First-principles data

Q: What does r2SCAN with HSE06 band edges give for N incorporated on the O sublattice in zircon-type ZrSiO4 (remark: an unsure finite-size correction; the host's gap may be too narrow; this method missed its lab check)?
A: The trap level Et − Ev (4+/0) is 1.46 eV and the trap depth Ec − Et (4+/0) is 4.99 eV.